First-principles data

r2SCAN+rVV10 gives the reaction NH3 → NH2* + H* (dissociative adsorption) on unterminated amorphous InGaZnO$_{4}$ (calculated in a cell of 1.16 square nanometers) (remark: one patch of a glass that a learned potential made) a length of the new H-O bond in the product of 0.96 Å and a length of the new N-Zn bond in the product of 2.09 Å.

r2SCAN+rVV10 predicts that the reaction O-H* + MoOCl4 → O-MoCl4(OH)* on (101) surface of α-cristobalite SiO$_{2}$ with 4.9 single Si-OH groups per nm² (cell footprint 1.63 nm²) has a length of the new H-O bond in the product of 1.01 Å and a length of the new Mo-O bond in the product of 1.87 Å.

r2SCAN+rVV10 gives the reaction BuPO3H2 → O2P(OH)Bu* + H* (by O-H scission; BuPO3H2 = butylphosphonic acid) on hydroxylated m-ZrO$_{2}$($\bar{1}$11) with 4.5 bridging OH/nm² (cell footprint 1.33 nm²) (remark: the product is barely a minimum) a length of the new H-O bond in the product of 1.10 Å and a length of the new O-Zr bond in the product of 2.10 Å.

r2SCAN+rVV10 predicts that the reaction H2 → H* + H* (dissociative adsorption) on clean (0001) surface of the α polymorph of Al$_{2}$O$_{3}$ (cell cross-section 1.37 nm² parallel to the surface) has a length of the new H-O bond in the product of 0.97 Å and a length of the new H-Al bond in the product of 1.58 Å.

r2SCAN+rVV10 predicts that the reaction hexyne → C6H9* + H* (by C-H scission; hexyne = 3-hexyne) on Mo native oxide, modeled as a-MoO$_{3}$ with 4.1 OH/nm² (cell footprint 1.46 nm²) (remark: one patch of a glass that a learned potential made; other bonds change too) has a length of the new H-O bond in the product of 1.01 Å and a length of the new C-O bond in the product of 1.47 Å.

r2SCAN+rVV10 gives the reaction O-H* + RuO4 → O* and (RuO4·H)* on amorphous WO$_{3}$, OH coverage 4.1 nm⁻² (native WOx model) (cell footprint 1.46 nm²) (remark: one patch of a glass that a learned potential made) a length of the new H-O bond in the product of 0.97 Å.

r2SCAN+rVV10 predicts that the reaction MoO2Cl* + H2 → MoHOCl(OH)* on a-HfO$_{2}$ (6.7 OH/nm²) bearing O-MoO$_{2}$Cl* from O-H* + MoO$_{2}$Cl$_{2}$ → O-MoO$_{2}$Cl* + HCl (cell footprint 1.19 nm²) (remark: one patch of a glass that a learned potential made) has a length of the new H-O bond in the product of 0.96 Å and a length of the new Mo-H bond in the product of 1.72 Å.

r2SCAN+rVV10 predicts that the reaction Ru(CO)3(tmm·H)* + H2 → RuH(CO)3(tmm·H)* + H* (with that H on an atom that held the fragment, and then RuC7H8O3 leaves to the gas) on amorphous Ta2O5 with 4.7 OH per nm², carrying the product of O-H* + Ru(tmm)(CO)3 → O-Ru(CO)3(tmm·H)* (1.27 nm² cell) (remark: one patch of a glass that a learned potential made; the slab has a lower form) has a length of the new H-O bond in the product of 0.97 Å and a length of the new Ru-H bond in the product of 1.65 Å.

r2SCAN+rVV10 predicts that the reaction O-H* + RuO4 → O-RuO3(OH)* on Cu2O(100) with 5.6 bridging OH per nm² (a model of copper's native oxide) (1.43 nm² cell) has a length of the new H-O bond in the product of 0.97 Å and a length of the new Ru-O bond in the product of 1.99 Å.